DFT results

compound	space group	method	shear modulus [GPa]	Young's modulus E [GPa]
Nd2Pd21As6	Fm-3m	r²SCAN	34	94